Computed values

## monoclinic ordered K0.5Na0.5TlO (space group Cm), (010) surface, film thickness 7.1 Å
HISS results
ionization energy: 4.41 eV

## At (space group Cmce), sheet, 3 layers
MGGAC results
ionization energy: 6.08 eV

## monoclinic Sn2Si5C (space group Cm), (010) surface, film thickness 3.9 Å
r2SCAN results
ionization energy: 4.82 eV

## tetragonal NaCdPS4 (space group I-4), (100) surface, film thickness 9.6 Å
r2SCAN results
ionization energy: 6.13 eV

## monoclinic Ca2LaTaO6 (space group C2/m), (010) surface, film thickness 8.8 Å
r²SCAN+D3(BJ)-ATM results
remark: doubtful: the cells may differ in a second way, such as a distortion that only some of them made, so their differences needn't come from the stated change
ionization energy: 6.23 eV

## orthorhombic LaTaN2O (space group Pbcm), (010) surface, film thickness 8.4 Å
HISS results
ionization energy: 6.12 eV

## melilite-type Ba2CuGe2O7, (100) surface, film thickness 8.5 Å
PBEsol+U results
ionization energy: 3.84 eV

## HgTeSe2, Sb(Se) in a sheet, 1 in every 24 substituted
HSE12 results
remark: doubtful
ionization energy: 6.07 eV

## monoclinic Pb2HgS3 (space group C2/m), (010) surface, film thickness 14.8 Å
LAK results
ionization energy: 5.23 eV

## monoclinic ordered AgTe0.5S1.5 (space group Cc), (010) surface, film thickness 5.7 Å
HSE06 results
ionization energy: 5.96 eV

## orthorhombic sodium nickelate (space group Pmmn), (010) surface, film thickness 9.0 Å
PBEsol results
ionization energy: 4.03 eV

## monoclinic ordered Ga1.5Al0.5NAs (space group Cm), (010) surface, film thickness 5.3 Å
r²SCAN+SOC results
ionization energy: 5.27 eV